| formula | space group | case | theory | remark | result |
|---|---|---|---|---|---|
| ordered Hf0.5Zr0.5O2 | P21, #4 | Pt_i defect, an ordered alloy, in the growth that favours it most, with chemical potentials relative to the elements of 0 eV for Pt | r2SCAN with HSE06 band edges | a lower state may be missing; the guest may have taken a host atom's site; not checked against measurements | formation energy with Fermi level at valence band top (charge -2) 13.70 eV; formation energy with Fermi level at valence band top (charge -3) 18.69 eV |
| ordered In0.25Al0.75As | P-43m, #215 | K_In defect, an ordered alloy, in the growth that favours it most, with chemical potentials relative to the elements of -1.18 eV for K and -0.63 eV for In | r2SCAN with HSE06 band edges | not converged with the cell's size; not checked against measurements | formation energy with Fermi level at valence band top (charge +2) 3.49 eV |
| zinc-blende ZnS | F-43m | Ag on Zn's site, in the growth that favours it most, with chemical potentials relative to the elements of -0.17 eV for Ag and -1.93 eV for Zn | r2SCAN with HSE06 band edges | not checked against measurements | formation energy with Fermi level at valence band top (charge -1) 1.93 eV; formation energy with Fermi level in mid gap 0.24 eV |
| GaAl₃P₄ | P4̄3m | bismuth replacing aluminum, ordered alloy, under the most favorable growth conditions for the defect, Δμ_Bi = 0 eV and Δμ_Al = -1.49 eV relative to the elemental phases | r2SCAN with HSE06 band edges | the defect may not keep this charge in a larger cell; not checked against measurements | formation energy with Fermi level at valence band top (charge -1) 4.56 eV |
| α-quartz GeO2 | P3121 | Mn on Ge's site, in the growth that favours it most, with chemical potentials relative to the elements of -4.29 eV for Mn and -3.08 eV for Ge | r2SCAN with HSE06 band edges | a lower state may be missing; the defect may not keep this charge in a larger cell; an unsure finite-size correction; not checked against measurements | formation energy with Fermi level at valence band top (charge +3) -0.56 eV |
| cubic scandia | - | Nb_Sc defect, on the 8a site with 6 O neighbours at a mean 2.12 Å, with the pure elements as reservoirs | hybrid DFT (HSE06) | a hybrid suits this metal reservoir poorly; not checked against measurements | formation energy with Fermi level at valence band top (charge -2) 14.83 eV |
| WO3 | P21/c | Zn on W's site, in the growth that favours it most, with chemical potentials relative to the elements of -2.5 eV for Zn and -5.96 eV for W | r2SCAN with HSE06 band edges | not checked against measurements | formation energy with Fermi level at valence band top (charge +1) 3.71 eV; formation energy with Fermi level at valence band top (charge -1) 6.76 eV; formation energy with Fermi level at valence band top (charge -4) 11.92 eV |
| rhombohedral YOF | R-3m | Ni on Y's site, in the growth that favours it most, with chemical potentials relative to the elements of -1.31 eV for Ni and -8.27 eV for Y | r2SCAN with HSE06 band edges | an unsure finite-size correction; not checked against measurements | formation energy with Fermi level at valence band top (charge -3) 15.25 eV |
| ordered ZnSe0.25S0.75 | P-43m, #215 | Ca_Zn defect, an ordered alloy, in the growth that favours it most, with chemical potentials relative to the elements of -4.63 eV for Ca and -1.7 eV for Zn | r2SCAN with HSE06 band edges | not checked against measurements | formation energy with Fermi level at valence band top (charge +2) 2.10 eV; formation energy with Fermi level at valence band top (charge 0) 1.31 eV; formation energy with Fermi level at valence band top (charge -1) 5.19 eV; formation energy with Fermi level at valence band top (charge -2) 8.38 eV; formation energy with Fermi level in mid gap 1.31 eV |
| ordered AlSb0.75As0.25 | P-43m, #215 | Ni_i defect, an ordered alloy, in the growth that favours it most, with chemical potentials relative to the elements of -0.86 eV for Ni | r2SCAN+rVV10 with HSE06 band edges | a lower state may be missing; not checked against measurements | formation energy with Fermi level at valence band top (charge +2) 1.66 eV; formation energy with Fermi level at valence band top (charge +1) 1.76 eV; formation energy with Fermi level at valence band top (charge 0) 2.05 eV; formation energy with Fermi level at valence band top (charge -1) 3.84 eV; formation energy with Fermi level at valence band top (charge -2) 5.23 eV; formation energy with Fermi level in mid gap 2.05 eV |
| ordered Sc0.125Al0.875N | Cm, #8 | Ce_Sc defect, an ordered alloy, in the growth that favours it most, with chemical potentials relative to the elements of -0.63 eV for Ce and -1.59 eV for Sc | r2SCAN with HSE06 band edges | the host itself is unstable; the chemical potentials are unsure; not checked against measurements | formation energy with Fermi level at valence band top (charge +1) -0.99 eV; formation energy with Fermi level at valence band top (charge 0) 2.23 eV; formation energy with Fermi level at valence band top (charge -1) 7.53 eV; formation energy with Fermi level in mid gap 1.69 eV |
| cubic SrTiO3 | Pm-3m | interstitial Pd, in the growth that favours it most, with chemical potentials relative to the elements of 0 eV for Pd | r2SCAN with HSE06 band edges + a polaron self-interaction correction | a lower state may be missing; not checked against measurements | formation energy with Fermi level at valence band top (charge +1) 2.12 eV |
| ordered Ga0.125Al0.875N | Cm, #8 | Nb_Al defect, an ordered alloy, on the 4b site with 4 N neighbours at a mean 1.89 Å, in the growth that favours it most, with chemical potentials relative to the elements of -1.36 eV for Nb and -1.97 eV for Al | r2SCAN with HSE06 band edges | the defect may not keep this charge in a larger cell; not checked against measurements | formation energy with Fermi level at valence band top (charge -2) 14.28 eV |
| rhombohedral BTO | R3m, #160 | Mo_i defect, in the growth that favours it most, with chemical potentials relative to the elements of 0 eV for Mo | r2SCAN with HSE06 band edges | a lower state may be missing; the guest may have taken a host atom's site; not checked against measurements | formation energy with Fermi level at valence band top (charge +3) -2.33 eV |